Simulation summary

compound; system; functional; remark; binding energy Eb of the gallium 2p3/2 level with respect to the vacuum level of the surface without adsorbates (calibrated to one measured line) [eV]
amorphous InGaZnO4 bearing 6.9 OH groups per square nanometer; "surface Ga atom (bonded to 3 O, and to N of the adsorbate; 1.0 Å below the adsorbate-free surface's top heavy atom) beside the adsorbed product of the step O-H* + O-Zr(NMe2)3* → (O)2Zr(NMe2)2* + HNMe2 (earlier: Zr(NMe2)4 binds at O-H and loses NMe2 as HNMe2), surface coverage 0.86 nm⁻²"; PBEsol ΔSCF on r2SCAN+rVV10 geometries; "its lab check passed, but had no case like this; one small patch, and a learned potential made the glass; the surface is metastable, as it has a lower form; its calibration, in a metal, may not carry over; the product may have lower forms"; 1121.89
bare β-Ga2O3(010); "surface Ga atom (bonded to 5 O; 1.7 Å below the adsorbate-free surface's top heavy atom) beside reacted GaMe3 (split into C2H6Ga (on O) and CH3 (on Ga)), coverage 0.73 per nm²"; HSE06 ΔSCF on r2SCAN+rVV10 geometries; "its lab check passed, but had no case like this; the surface is metastable, as it has a lower form; its calibration, in a metal, may not carry over; other products may be lower"; 1123.59